crystal  space group  system  measured  theory  remark  result
In6PAs5  Pm, No. 6  -  -  MACE-MPA-0 (machine-learned potential)  -  volume 29.1 Å³/atom
CrNb2CN2  Imm2  -  -  DFT (r2SCAN)  -  net magnetic moment 0.36 μB/atom
BiGaO3  C2/m, No. 12  -  -  SevenNet-l3i5 (machine-learned potential)  -  formation energy -1.39 eV/atom
SnSi5C6  P3m1, No. 156  biaxial ε∥ = -2.4%, (0001) plane  -  GLLB-SC  -  mean electron effective mass 0.61 m_e
ZnHgSeTe  P3m1, No. 156  constrained to the CdHgSeTe lattice  -  DFT-PBE  doubtful  elastic constant C44 13.66 GPa; Poisson's ratio (Hill average) 0.293; longitudinal speed of sound in a polycrystal 2.596 km/s; transverse speed of sound in a polycrystal 1.404 km/s; elastic Debye temperature 144.9 K
VNiSi  F-43m, No. 216  -  -  MACE-MPA-0 (machine-learned potential)  -  bulk modulus 168 GPa
SiO2  P6222  -2.25% uniaxial strain along [0001]  unstrained SiO2 (β-quartz, P6222): a = 4.999, c = 5.459 Å, density = 2.53 g/cm³  DFT-PBE  -  lattice constant a 5.153 Å; lattice constant c 5.460 Å; density 2.384 g/cm³; mean distance to the nearest neighbour 1.621 Å; shortest distance from Si to its first shell of neighbours 1.621 Å; longest distance from Si to its first shell of neighbours 1.621 Å
ordered GaTe0.5S0.5  Fmmm, No. 69  under 4.5 GPa  -  DFT-PBEsol  -  volume 21.0 Å³/atom
RbV3TaO9  Pmn21  -  -  DFT (r2SCAN)  -  net magnetic moment 0.21 μB/atom
WMoTe4  -  sheet  -  MACE-MPA-0 (machine-learned potential)  without LO-TO splitting  highest zone-center phonon frequency 252 cm-1
AgAs2  Pnnm, No. 58  -  -  DFT (LDA)  doubtful: it relaxed to a cell whose proportions differ from the given one's by over 8%  elastic Debye temperature 189.2 K
Cd3In2GeO8  Cm, No. 8  -  -  DFT (r2SCAN)  doubtful: it includes the strain energy of another functional's geometry  formation energy -1.54 eV/atom
RuCoIrSi6  I4mm  -  -  MACE-MPA-0 (machine-learned potential)  -  shear modulus (Hill average) 30.68 GPa; Young's modulus (Hill average) 86.85 GPa; elastic constant C11 207.1 GPa; elastic constant C12 131.4 GPa; elastic constant C13 168.1 GPa; elastic constant C33 210.3 GPa
Sc2Ge2S5  -  sheet  -  LAK  -  ionization energy 6.35 eV
Sn4GeSTe4  R3m, No. 160  -  -  DFT-PBE  doubtful: the gap is so narrow that the bands may be inverted  hole mass (harmonic mean over directions) 0.295 m_e
Ta3Nb2VN6  P-6, No. 174  ε_[0001] = +1%, uniaxial  -  RPBE  -  density of states within about 0.4 eV of the Fermi level 0.174 states/eV per atom
SrLaCuO4  I4mm, No. 107  biaxial ε∥ = -1.5%, (001) plane  -  DFT (r2SCAN)  -  strain normal to the (001) plane 1.643 %
WTiSi2  Imm2, No. 44  ε_[001] = +1%, uniaxial  -  DFT-PBEsol  -  density of states within about 0.2 eV of the Fermi level 0.374 states/eV per atom; mean Fermi velocity 4.978 10⁵ m/s; energy relative to the unstrained cell 0.726 meV/atom; uniaxial stress, positive in tension 1.694 GPa
WCrO6  P4/mmm, No. 123  -  -  DFT (r2SCAN)  doubtful: it includes the strain energy of another functional's geometry  formation energy -1.67 eV/atom
CaZnO2  P-6m2  -  -  DFT-PBEsol  -  hole mass (harmonic mean over directions) 1.122 m_e; shear modulus (Hill average) 35.73 GPa; Young's modulus (Hill average) 96.87 GPa; elastic constant C11 143.3 GPa; elastic constant C12 114.9 GPa
AuAlTeSe  Pmm2, No. 25  under 8 GPa  -  PET-OMAD-S+D3(BJ) (machine-learned potential)  -  volume 19.8 Å³/atom
Ge2Al2Te5  P-3m1, No. 164  -  -  rev-vdW-DF2  -  formation energy -0.25 eV/atom
SnCO4  P21  -  -  PBE+D3  -  volume 11.7 Å³/atom
CsRbGe2I6  Pm, No. 6  -  -  DFT (LDA)  -  theoretical band gap 1.83 eV
GaAl2P3  I-4m2, No. 119  biaxial ε∥ = -2%, (100) plane  -  MACE-MPA-0 (machine-learned potential)  -  volume 20.3 Å³/atom
HfSSe  P3m1  -  -  WC  -  theoretical band gap 0.51 eV
Mo4Cr3N7  C2/m, No. 12  -  -  DFT-PBEsol  -  density of states within about 0.4 eV of the Fermi level 0.498 states/eV per atom; spin polarisation near the Fermi level 14.54 %; largest spin moment on one atom 2.528 μB
fluorite-type GeO2  -  -  GeO2 (phase not stated): formation enthalpy = -536.8 kJ/mol (298 K)  DFT (LDA)  -  formation energy -1.43 eV/atom
Mo4S7Se  Cm  +1.6% biaxial strain in the (100) plane, other dimensions held  -  PBE+D3(BJ)  -  energy relative to the unstrained cell 7.010 meV/atom; mean in-plane stress, positive in tension 4.157 GPa
ReSSe  R3m, No. 160  -  -  rVV10  -  elastic constant C13 34.66 GPa; elastic constant C33 56.18 GPa; elastic constant C44 7.75 GPa; Poisson's ratio (Hill average) 0.327
ordered NbAs0.25P0.75  C2, No. 5  -  -  DFT-PBE  doubtful  density of states within about 0.2 eV of the Fermi level 0.117 states/eV per atom
InGa2As3  P3m1, No. 156  -  -  B3LYP  -  theoretical smallest direct gap 0.808 eV